First-principles data

Formula & System & Method & Weight of the assigned motion in the band [%] \\
\hline
OH-terminated α-cristobalite SiO$_{2}$(101) with 4.9 single Si-OH groups per nm² & band of the bend of CH bonded to two C and Ru (mixed with the Si-O stretch of OH bonded to Ru and Si; the 5th highest in wavenumber of 5 such; 7 modes per cell) at the reacting site before the step O-Ru(C5H5)* + HCOOH → O-Ru(O2CH)* + CpH (earlier: RuCp2 binds at O-H and loses Cp as CpH), cell area 1.6 nm² & r²SCAN+rVV10 & 66 \\